First-principles data

crystal	space group	system	functional	result
TiW2Si2C5	P3m1, no. 156	neutral W-site vacancy (site 1 of 2), 40-atom cell	optB88-vdW	DOS near E_F (about ±0.4 eV) 0.368 states/eV per atom
La6Bi2AsTe3	P-1	neutral Te vacancy (site 1 of 2), 36-atom cell	HSE06	DOS near E_F (about ±0.4 eV) 0.394 states/eV per atom
IrLaGe2Si	I4mm, no. 107	neutral antisite Ir on the La sublattice, 25-atom cell	HSE06	DOS near E_F (about ±0.4 eV) 0.257 states/eV per atom
Cu2YCa2	P4/mbm, no. 127	-	PBEsol	DOS near E_F (about ±0.4 eV) 0.764 states/eV per atom
Pt3Al3Nb2	Pmmn, no. 59	-	r2SCAN	DOS near E_F (about ±0.4 eV) 0.607 states/eV per atom; modulus of rigidity (Hill average) 80.29 GPa; Young's modulus (Voigt–Reuss–Hill average) 210.5 GPa; Poisson's ratio (Voigt–Reuss–Hill average) 0.311; longitudinal acoustic velocity (polycrystalline average) 5.097 km s⁻¹; polycrystalline shear wave velocity 2.669 km s⁻¹
Hf3Ta2S3Se7	P3m1	-	r2SCAN	DOS near E_F (about ±0.4 eV) 0.310 states/eV per atom
AgCoRuNb	Pmmm, no. 47	Ru-site Pt, 25% Pt	optB86b-vdW	DOS near E_F (about ±0.4 eV) 0.713 states/eV per atom; total magnetization of the cell 1.095 Bohr magnetons; maximum local spin moment 0.322 Bohr magnetons
Zr4FeCo	I422	-	LDA	DOS near E_F (about ±0.4 eV) 1.085 states/eV per atom
AgScY2	P4/mmm, no. 123	-	HSE06	DOS near E_F (about ±0.4 eV) 1.103 states/eV per atom
Ba4ScBi3O12	Im-3m	-	TM	DOS near E_F (about ±0.4 eV) 0.155 states/eV per atom
Sc5SiTe4	I4/m, no. 87	Si-site Ge, 1 in 4	MGGAC	DOS near E_F (about ±0.4 eV) 0.518 states/eV per atom
Mo2W5Ta	I4/mmm, no. 139	neutral W-site vacancy (next to 8 W), 32-atom cell	LAK	DOS near E_F (about ±0.4 eV) 0.464 states/eV per atom
Y8PSe4S3	R-3m	-	r2SCAN	DOS near E_F (about ±0.4 eV) 0.370 states/eV per atom
NiAs-type ScTe	P63/mmc	Mg substituting for Sc, 25% Mg	LDA	DOS near E_F (about ±0.4 eV) 0.659 states/eV per atom
Ni2LaMgSi2	P-3m1, no. 164	neutral La-site vacancy, 24-atom cell	HSE06	DOS near E_F (about ±0.4 eV) 0.427 states/eV per atom
Ti4P3	I-43d, no. 220	neutral N at an interstitial site, 28-atom cell	r²SCAN+rVV10	DOS near E_F (about ±0.4 eV) 0.605 states/eV per atom
Nb6TaC2N5	P-6m2, no. 187	Nb-site Pb (site 1 of 3), 16.7% Pb	PBEsol	DOS near E_F (about ±0.4 eV) 0.395 states/eV per atom
MnZr3Sc3Sb2	P-62m, no. 189	Mn-site Re, 25% Re	BLYP	DOS near E_F (about ±0.4 eV) 1.111 states/eV per atom; spin polarization near the Fermi level 10.13 %; total magnetization of the cell 5.47 Bohr magnetons; maximum local spin moment 1.864 Bohr magnetons
CrB-type tantalum monoboride	-	Ta-site Zr, 1 in 14	r²SCAN+D3(BJ)	DOS near E_F (about ±0.4 eV) 0.180 states/eV per atom
Si11C	P-4m2, no. 115	neutral C-site vacancy, 48-atom cell	GFN1-xTB (tight binding)	DOS near E_F (about ±0.4 eV) 0.136 states/eV per atom
Ni2PdTiGe2	P4mm, no. 99	-	LDA	DOS near E_F (about ±0.4 eV) 0.944 states/eV per atom; maximum local spin moment 0.000 Bohr magnetons
Ag2Mg3Sr	P6/mmm, no. 191	neutral Mg-site vacancy, 36-atom cell	r2SCAN	DOS near E_F (about ±0.4 eV) 0.492 states/eV per atom
Ni6Pd	R-3m, no. 166	Ni-site Co (site 2 of 3), 4.17% Co	r2SCAN	DOS near E_F (about ±0.4 eV) 1.135 states/eV per atom; spin polarization near the Fermi level -74.28 %; total magnetization of the cell 19.71 Bohr magnetons; maximum local spin moment 1.960 Bohr magnetons
FeMnSr3O7	I4mm, no. 107	-	vdW-DF-cx	DOS near E_F (about ±0.4 eV) 0.229 states/eV per atom; maximum local spin moment 2.791 Bohr magnetons